crystal & space group & system & theory & effective mass of electrons [m_e] & lab value \\
\hline
hexagonal BP (boron phosphide) & P-6m2 & +2% equibiaxial strain in (0001) & r²SCAN & 0.35 & unstrained BP (zincblende, F-43m): electron mass 0.67 m_e (300 K) \\
rhombohedral Zn$_{3}$Cd$_{2}$SeTe$_{4}$ & R3m & -2.4% [1-100] uniaxial strain, lateral dimensions fixed & PBEsol & 0.07 & - \\